Calculated properties

Compound  Symmetry  Case  Theory  Remark  Result
bixbyite In2O3  Ia-3  N on O's site, net spin 2 μB at charge +3 and 1 μB at charge +2  DD-r²SCAN  such values missed their lab check  vertical emission energy for radiative capture of an electron by the defect in charge state +3 0.28 eV; vertical optical ionization energy, electron to the conduction band, initial charge state +2 3.10 eV
alpha-Al2O3  R-3c  Ta on Al's site, net spin 1 μB at charge +1 and 2 μB at charge 0  hybrid DFT (HSE06)  such energies were too low in their lab check  vertical emission energy for radiative capture of an electron by the defect in charge state +1 1.42 eV; vertical optical ionization energy, electron to the conduction band, initial charge state 0 3.75 eV; vertical emission energy for radiative capture of a hole by the defect in charge state 0 4.36 eV; E$_{abs}$ for hole photoemission to the valence band from q = +1 (vertical) 6.70 eV
monoclinic HfO$_2$  -  N–vacancy defect pair (N$_\text{O}$–V$_\text{O}$), 4-fold Hf-coordinated O site (mean distance 2.20 Å) and 3-fold Hf-coordinated O site (mean distance 2.08 Å), total magnetic moment 1 μB for q = +2 and 0 μB for q = +1, metastable configuration for q = +2  DD-r²SCAN  one charge is never the lowest (negative U); the host also self-traps holes; such values missed their lab check  vertical emission energy for radiative capture of a hole by the defect in charge state +1 0.13 eV; E$_{abs}$ for hole photoemission to the valence band from q = +2 (vertical) 2.67 eV
cubic Y$_2$O$_3$  Ia$\bar{3}$, No. 206  Cu dopant on an Y site (Cu$_\text{Y}$), Y site in a shell of 6 O, mean radius 2.28 Å, charge states 0 and -1 with net moments of 2 μB and 1 μB respectively, the -1 state being metastable  hybrid DFT (HSE06)  the host also self-traps holes; such energies were too low in their lab check  vertical emission energy for radiative capture of a hole by the defect in charge state -1 0.46 eV; E$_{abs}$ for hole photoemission to the valence band from q = 0 (vertical) 2.77 eV
hexagonal La$_2$O$_3$  -  O self-interstitial (O$_\text{i}$), spin-polarized, total moment 0 μB at charge state 0 and 1 μB at charge state -1, not the lowest-energy structure but a metastable one at charge state -1  DD-r²SCAN  one charge is never the lowest (negative U); the host also self-traps holes; such values missed their lab check  vertical emission energy for radiative capture of a hole by the defect in charge state -1 4.41 eV
4H-SiC  P6$_3$mc, No. 186  Si–H defect pair (Si$_\text{C}$–H$_\text{i}$), h configuration on the C sublattice, M(q = 0) = 1 μ_B, M(q = -1) = 0 μ_B, with the q = -1 state metastable  DD-r²SCAN  one charge is never the lowest (negative U); such values missed their lab check  vertical emission energy for radiative capture of an electron by the defect in charge state 0 0.72 eV; vertical optical ionization energy, electron to the conduction band, initial charge state -1 2.42 eV; vertical emission energy for radiative capture of a hole by the defect in charge state -1 1.08 eV; E$_{abs}$ for hole photoemission to the valence band from q = 0 (vertical) 2.79 eV
monoclinic Ga1 In1 O4 Zn1  P2/m, No. 10  Hf–vacancy defect pair (Hf$_\text{In}$–V$_\text{Ga}$), ordered cation arrangement, at the In site with 6 O nearest neighbours, mean distance 2.19 Å, net magnetization 3 μB in charge state +3 and 2 μB in charge state +2  HISS  the same atoms are lower as another defect; the spin is unsure; an unsure charge correction; such values missed their lab check  vertical emission energy for radiative capture of an electron by the defect in charge state +3 1.54 eV; E$_{abs}$ for hole photoemission to the valence band from q = +3 (vertical) 2.50 eV
rutile GeO$_2$  P4$_2$/mnm, No. 136  Ag dopant on a Ge site (Ag$_\text{Ge}$), spin-polarized, total moment 0 μB at charge state +1 and 1 μB at charge state 0, not the lowest-energy structure but a metastable one at charge state +1  DFT (r2SCAN)  such energies were too low in their lab check  vertical emission energy for radiative capture of an electron by the defect in charge state +1 1.48 eV; E$_{abs}$ for hole photoemission to the valence band from q = +1 (vertical) 1.02 eV
zinc-blende GaAs  -  N–vacancy defect pair (N$_\text{As}$–V$_\text{As}$), μ$_{tot}$(q = +1) = 0 μB, μ$_{tot}$(q = 0) = 1 μB  DD-r²SCAN  one charge is never the lowest (negative U); such values missed their lab check  vertical emission energy for radiative capture of an electron by the defect in charge state +1 0.07 eV; vertical optical ionization energy, electron to the conduction band, initial charge state 0 1.09 eV; vertical emission energy for radiative capture of a hole by the defect in charge state 0 0.26 eV; E$_{abs}$ for hole photoemission to the valence band from q = +1 (vertical) 1.28 eV
cubic diamond (C)  -  Al–vacancy defect pair (Al$_\text{C}$–V$_\text{C}$), μ$_{tot}$(q = +1) = 0 μB, μ$_{tot}$(q = 0) = 1 μB  HISS  such values missed their lab check  vertical emission energy for radiative capture of an electron by the defect in charge state +1 4.87 eV; vertical optical ionization energy, electron to the conduction band, initial charge state 0 5.41 eV; vertical emission energy for radiative capture of a hole by the defect in charge state 0 0.61 eV; E$_{abs}$ for hole photoemission to the valence band from q = +1 (vertical) 1.14 eV
β-Ga$_2$O$_3$  -  S dopant on an O site (S$_\text{O}$), at the O site with 3 Ga neighbors (average distance 1.91 Å), spin moment 1 μB in the +1 charge state and 0 μB in the 0 charge state  HISS  one charge is never the lowest (negative U); such values missed their lab check  vertical emission energy for radiative capture of an electron by the defect in charge state +1 2.63 eV; vertical optical ionization energy, electron to the conduction band, initial charge state 0 4.83 eV
ordered Hf$_{0.5}$Zr$_{0.5}$O$_2$  Pc, No. 7  Ag dopant on a Hf site (Ag$_\text{Hf}$), μ$_{tot}$(q = -2) = 1 μB, μ$_{tot}$(q = -3) = 0 μB  DD-r²SCAN  such values missed their lab check  vertical emission energy for radiative capture of an electron by the defect in charge state -2 2.05 eV; vertical optical ionization energy, electron to the conduction band, initial charge state -3 4.24 eV